Simulation summary

tetragonal Mg2TiO4, Al atom occupying a Mg lattice site (AlMg), site 4a: 0 0.25 0 / r2SCAN with HSE06 band edges (remark: further charges may be stable) / (+/0) level relative to the valence band maximum: 4.01 eV / donor ionization energy (+/0): 1.22 eV
rocksalt MgO, B atom occupying a Mg lattice site adjacent to a Ti atom occupying a Mg lattice site (BMg–TiMg) / PBE0 (remark: B_Mg–Ti_Mg(-2) has rearranged away from the named sites; the host may rearrange around B_Mg–Ti_Mg(-2); some electrons of B_Mg–Ti_Mg(-2) may be the host's own; B_Mg–Ti_Mg(-3) can rearrange into a lower defect; B_Mg–Ti_Mg(-3) has rearranged away from the named sites; the host may rearrange around B_Mg–Ti_Mg(-3); some electrons of B_Mg–Ti_Mg(-3) may be the host's own; B_Mg–Ti_Mg can rearrange into a lower defect) / (2-/3-) level relative to the valence band maximum: 6.45 eV
monoclinic Ba6Te3SeS2 [C2/m], S vacancy (VS) / r2SCAN+rVV10 with HSE06 band edges (remark: further charges may be stable) / (2+/+) level relative to the valence band maximum: 1.05 eV / (2+/+) level's depth below the conduction band minimum: 1.30 eV / (+/0) level relative to the valence band maximum: 2.25 eV / donor ionization energy (+/0): 0.10 eV
KNaTe [Pnma], K on Na's site / r2SCAN+rVV10 with HSE06 band edges / (+/0) level relative to the valence band maximum: 0.15 eV / donor ionization energy (+/0): 2.75 eV
zincblende InP [F-43m], N atom occupying a P lattice site adjacent to the In vacancy (NP–VIn) / r²SCAN (remark: the host may rearrange around N_P–v_In(+5); N_P–v_In(+3) can rearrange into a lower defect; the host may rearrange around N_P–v_In(+3); N_P–v_In can rearrange into a lower defect; at or just beyond a band edge in HSE06) / (5+/3+) level relative to the valence band maximum: -0.32 eV
clinobarylite (BaBe2Si2O7), O vacancy (VO), site multiplicity 4, Wyckoff letter b, coordinates 0.13, 0.73, 0.86 / DD-RSH-CAM / (2+/0) level relative to the valence band maximum: 5.26 eV / (2+/0) level's depth below the conduction band minimum: 4.60 eV
BaAgSeF [P4/nmm], interstitial H / r2SCAN with HSE06 band edges / (+/-) level relative to the valence band maximum: 1.42 eV / (+/-) level's depth below the conduction band minimum: 0.84 eV
ScWN3 [P21/m], Mg on Sc's site / HSE06 (remark: further charges may be stable) / acceptor ionization energy (0/-): 0.41 eV / (0/-) level's depth below the conduction band minimum: 2.18 eV
rhombohedral RhTe6I3 [R-3c], Rh vacancy (VRh) / HSE06 (remark: further charges may be stable) / (+/-) level relative to the valence band maximum: 0.81 eV / (+/-) level's depth below the conduction band minimum: 0.62 eV
tetragonal SiS2 [I-42d], F atom occupying a S lattice site (FS) / r2SCAN with HSE06 band edges / (+/0) level relative to the valence band maximum: 2.04 eV / donor ionization energy (+/0): 2.16 eV / acceptor ionization energy (0/-): 2.99 eV / (0/-) level's depth below the conduction band minimum: 1.21 eV
wurtz-stannite Ag2CdSiS4, Ag vacancy (VAg) / DD-RSH-CAM / (+/-) level relative to the valence band maximum: 0.44 eV / (+/-) level's depth below the conduction band minimum: 2.30 eV
orthorhombic LaInS3 [Pnma], Zr atom occupying a La lattice site (ZrLa) / HSE06 (remark: further charges may be stable) / (2+/+) level relative to the valence band maximum: 0.52 eV / (2+/+) level's depth below the conduction band minimum: 1.27 eV / (+/-) level relative to the valence band maximum: 1.51 eV / (+/-) level's depth below the conduction band minimum: 0.29 eV